Within r2SCAN, LuMg₃ (space group #156) is found to have a magnetic moment of 0.00 μB per atom. Within r2SCAN, Ag₇As₄ClCuO₁₄ (space group #9) (remark: the magnetic order is undecided) is found to have a magnetic moment of 0.04 μB per atom.